Calculated properties

Formula	Symmetry	Method	Remark	Theoretical bandgap [eV]
Ca3BiI3	#47	DD-RSH-CAM with spin-orbit coupling	-	1.96
ZnBeS2	#26	HSE06 hybrid DFT	-	4.35
HfMoCo2Si2	Pmn21	HSE06 hybrid DFT	-	0.00
Cd2Hf3S8	P4332	HSE06 hybrid DFT	-	1.78
CaCo3As8O16	#3	r2SCAN+U	-	2.79
V2O5·3H2O	#1	HSE06 hybrid DFT	-	2.97
NdAgCl4	#88	HSE06 hybrid DFT	4f levels left out	4.72
Hf2SnN4	#227	r2SCAN meta-GGA	-	0.00